DFT results

compound	space group	case	method	remark	result	experimental value
LaCo3CuC	No. 191	-	MACE-MPA-0 (machine-learned potential)	-	volume per atom 13 A^3/atom	-
Be2Si2BiAs3	No. 5	-	TPSS	-	hole effective mass m_h* harmonically averaged over directions 0.191 m0; median photon energy hν for optical transitions 3.805 eV	-
Ta3Ni4	I4/mmm	+1% uniaxial strain along [100]	LDA	-	density of states within about 0.2 eV of the Fermi energy 0.523 states/eV per atom	-
RhCo7	P-6m2	+2.4% biaxial strain in the (11-20) plane	PET-OMat-S (machine-learned potential)	-	E_strained − E_unstrained 13.18 meV atom⁻¹; average in-plane normal stress (+ tensile, − compressive) 7.704 GPa	-
WSn2PtTe8	P3m1	-	rev-vdW-DF2	-	density of states within about 0.4 eV of the Fermi energy 0.651 states/eV per atom	-
TaSn3Se8	No. 164	-	r2SCAN+D3(BJ)	-	formation energy -0.5 eV atom⁻¹	-
Hf3ZrSi2Te2	No. 156	-	MS-B86bl	-	formation energy -0.8 eV atom⁻¹	-
Kr (krypton)	No. 225	at a pressure of 4 GPa	r2SCAN+rVV10	-	electron effective mass m* 0.37 m0	Kr (solid, Fm-3m) at ambient pressure: electron mass = 0.5 m_e (from Wannier series of methyl iodide impurity, impurity absorption spectra)
Ca3In2As4	No. 12	-	HSE06	doubtful	electron effective mass m* 0.10 m0	-
C15 uranium dialuminide	-	-	BEEF-vdW	doubtful; without LO-TO splitting	highest-frequency Γ mode without LO–TO splitting 420 1/cm	-
NS2	P42nm	at 8 GPa	r2SCAN+D3(BJ)	-	volume change -21.74 %	-
Zr3Au2In	No. 123	+2% strain along [001], no Poisson relaxation	LDA	-	calculated band gap 0.0 eV	-